Task: estimate the r2SCAN result for Bi2TmO4I [P4/mmm].
Answer: rms displacement along one axis at 298 K (Tm) 0.078 Å, rms displacement along one axis at 298 K (Bi) 0.075 Å, rms displacement along one axis at 298 K (O) 0.085 Å and rms displacement along one axis at 298 K (I) 0.114 Å

Q: What does r²SCAN+U give for ZrMnCa2O6 [P21/c]?
A: The rms displacement along one axis at 298 K (Ca) is 0.081 Å, the rms displacement along one axis at 298 K (Mn) is 0.051 Å, the rms displacement along one axis at 298 K (Zr) is 0.056 Å and the rms displacement along one axis at 298 K (O) is 0.077 Å.

Q: What does r2SCAN give for ScBiSr2O6 [P21/c]?
A: The rms displacement along one axis at 298 K (Sr) is 0.086 Å, the rms displacement along one axis at 298 K (Bi) is 0.054 Å, the rms displacement along one axis at 298 K (Sc) is 0.063 Å and the rms displacement along one axis at 298 K (O) is 0.091 Å.

Task: estimate the r²SCAN+U+rVV10 result for Al2TiBr8 [C2/c].
Answer: rms displacement along one axis at 298 K (Al) 0.151 Å, rms displacement along one axis at 298 K (Ti) 0.149 Å and rms displacement along one axis at 298 K (Br) 0.172 Å

Task: estimate the r2SCAN result for In2IrSr [Cmcm].
Answer: rms displacement along one axis at 298 K (Sr) 0.105 Å, rms displacement along one axis at 298 K (Ir) 0.091 Å and rms displacement along one axis at 298 K (In) 0.098 Å

Task: estimate the r²SCAN+U result for Nb9MoO25 [C2].
Answer: rms displacement along one axis at 298 K (Nb) 0.068 Å, rms displacement along one axis at 298 K (Mo) 0.070 Å and rms displacement along one axis at 298 K (O) 0.096 Å

Task: estimate the r²SCAN+U result for Na3CoC2O6Cl [Fd-3].
Answer: rms displacement along one axis at 298 K (Na) 0.120 Å, rms displacement along one axis at 298 K (Co) 0.087 Å, rms displacement along one axis at 298 K (C) 0.084 Å, rms displacement along one axis at 298 K (O) 0.105 Å and rms displacement along one axis at 298 K (Cl) 0.142 Å

Q: What does r²SCAN+rVV10 give for AlNaK2P2 [Ibam]?
A: The rms displacement along one axis at 298 K (K) is 0.144 Å, the rms displacement along one axis at 298 K (Na) is 0.126 Å, the rms displacement along one axis at 298 K (Al) is 0.097 Å and the rms displacement along one axis at 298 K (P) is 0.103 Å.

Task: estimate the r2SCAN result for AlFeLa3S7 [P63].
Answer: rms displacement along one axis at 298 K (La) 0.097 Å, rms displacement along one axis at 298 K (Fe) 0.108 Å, rms displacement along one axis at 298 K (Al) 0.093 Å and rms displacement along one axis at 298 K (S) 0.098 Å

Task: estimate the r²SCAN+rVV10 result for LiSCN [Pnma].
Answer: rms displacement along one axis at 298 K (Li) 0.165 Å, rms displacement along one axis at 298 K (C) 0.121 Å, rms displacement along one axis at 298 K (N) 0.146 Å and rms displacement along one axis at 298 K (S) 0.132 Å

Task: estimate the r2SCAN result for Cu2Ba3O5 [Immm].
Answer: rms displacement along one axis at 298 K (Ba) 0.080 Å, rms displacement along one axis at 298 K (Cu) 0.076 Å and rms displacement along one axis at 298 K (O) 0.094 Å

Q: What does r²SCAN+U+rVV10 give for MnCs3I5 [I4/mcm]?
A: The rms displacement along one axis at 298 K (Cs) is 0.191 Å, the rms displacement along one axis at 298 K (Mn) is 0.173 Å and the rms displacement along one axis at 298 K (I) is 0.197 Å.

Task: estimate the r²SCAN+rVV10 result for InAsS4 [I-4].
Answer: rms displacement along one axis at 298 K (In) 0.123 Å, rms displacement along one axis at 298 K (As) 0.111 Å and rms displacement along one axis at 298 K (S) 0.135 Å

Q: What does r²SCAN+U give for Ti2MnBa3O9 [P63mc]?
A: The rms displacement along one axis at 298 K (Ba) is 0.074 Å, the rms displacement along one axis at 298 K (Mn) is 0.059 Å, the rms displacement along one axis at 298 K (Ti) is 0.060 Å and the rms displacement along one axis at 298 K (O) is 0.078 Å.

Task: estimate the r²SCAN+rVV10 result for ordered AlSb0.75As0.25 [P-43m].
Answer: rms displacement along one axis at 298 K (Al) 0.100 Å, rms displacement along one axis at 298 K (Sb) 0.094 Å and rms displacement along one axis at 298 K (As) 0.092 Å

Q: What does r²SCAN+rVV10 give for ZnIn2Se4 [I-4]?
A: The rms displacement along one axis at 298 K (Zn) is 0.121 Å, the rms displacement along one axis at 298 K (In) is 0.114 Å and the rms displacement along one axis at 298 K (Se) is 0.110 Å.